Computed values

Ti2Ni3Cu (P-3m1), (11-20) surface plane, 4.1 Å thick / PET-OMat-S (machine-learned potential) / γ_surf: 1.73 J/m2
Ca2ZrO4 (Pbam), (100) surface, 5.7 Å film / r2SCAN+D3(BJ)-ATM / γ_surf: 1.72 J/m2
Au4AlP10 (R3m), neutral point defect Al_{Au} (4-fold site), 30 atoms per supercell, pure elements as reference / PET-OMAD-S (machine-learned potential) / ΔEf: 0.42 eV
LaY5Bi6 (C2/m), Te substituting for Bi (site 2 of 2), 1 in 18 / DFT-r2SCAN / energy of substitution: -1.19 eV
SnGeSSe (Pmmn) / PET-OMat-S (machine-learned potential) / formation energy per atom: -0.31 eV/atom
Sc2V2O7 (C2/m), S substituting for O (2-fold site), 3.57% S / DFT-PBEsol / net spin magnetisation per cell: 8 μB / highest spin moment of any atom: 0.816 μB
HfCuSn (I4/mmm), point defect Pb_{Sn}, substitution level 1/10 / r2SCAN+rVV10 / energy of substitution: 0.87 eV
Hf6ZnSn2, (10-10) film, about 13 Å thick (on the ordered crystal's own axes) / DFT (LDA) / work function: 4.29 eV
AgGaP2S6 (C2) / r2SCAN+D3(BJ) / formation energy per atom: -0.47 eV/atom
TlAsTe2 (R3m), (11-20) surface plane, 8.3 Å thick / DFT-r2SCAN / conduction band minimum below the vacuum level: 3.80 eV
Sn2Si2Ge3 (Cm), point defect Sb_{Si} (site 2 of 4), substitution level 1/12 / DFT-r2SCAN (remark: doubtful) / energy of substitution: 0.57 eV
tetragonal TlS (I4/mcm), (101) surface, 7.7 Å film / DFT-PBEsol / γ_surf: 0.42 J/m2
PtPdSi2 (P2_1/m), (010) surface plane, 3.6 Å thick / DFT-PBEsol / γ_surf: 1.44 J/m2
SrPtIn (P2_13), (001) surface plane, 14.0 Å thick / DFT-HSE06 / D(E) averaged from about 0.2 eV below to about 0.2 eV above EF: 0.410 states/eV per atom
HfZrGe2As2 (P4mm), neutral point defect Zr_{Hf}, supercell size: 24 atoms / DFT-PBEsol / D(E) averaged from about 0.4 eV below to about 0.4 eV above EF: 0.330 states/eV per atom
Y2RuCoSi2 (P-4m2), neutral point defect Si_{Co}, supercell size: 24 atoms / r2SCAN+rVV10 / D(E) averaged from about 0.4 eV below to about 0.4 eV above EF: 0.601 states/eV per atom
Mg7TiH16 (Fm-3m), neutral point defect V_{Mg} (site 1 of 2), supercell size: 24 atoms / DFT-r2SCAN / mean radial displacement of the defect's first coordination shell (positive outward): 0.256 angstrom / largest displacement magnitude among host-lattice atoms: 0.256 angstrom
Rh3Ni2 (I4/mmm), neutral Ni-on-Rh antisite (next to 8 Ni and 4 Rh), 25-atom cell / DFT-r2SCAN (remark: doubtful: the cells may be in different spin or electronic states, so their differences needn't come from the stated change) / D(E) averaged from about 0.4 eV below to about 0.4 eV above EF: 1.262 states/eV per atom
Zr2PtGe2 (P4/mbm) / DFT-r2SCAN / unit cell dimension a: 6.567 angstrom / length of lattice vector c: 4.125 angstrom
In3Ga2AlSb6 (Pm), point defect Si_{Sb} (next to 1 Ga and 3 In), substitution level 1/12 / DFT-HSE06 / theoretical widest DOS gap near the Fermi level EF: 0.642 eV / theoretical energy gap between occupied and unoccupied states: 0.000 eV
Na2TiO3, (001)-oriented film, around 8 Å in thickness / DFT-PBEsol / VBM depth below vacuum: 5.03 eV
Sr2ZnNSb (P2_1/m), neutral point defect Sr_{Zn}, 30 atoms per supercell, pure elements as reference / r2SCAN+D3(BJ) (remark: doubtful: it includes the strain energy of another functional's geometry) / ΔEf: 1.24 eV
wurtzite MgSe (P6_3mc), point defect I_{Se}, substitution level 1/36 / DFT-r2SCAN / unit cell dimension a: 4.243 angstrom / length of lattice vector c: 6.854 angstrom / mean distance between the dopant and its 4 nearest neighbours: 2.947 angstrom / volume change per atom: 1.574 %
La3RhIn3Sn2 (P-62m) / DFT-PBEsol / minimum optical phonon frequency ω_min at the Γ point (imaginary modes negative): 82.76 cm-1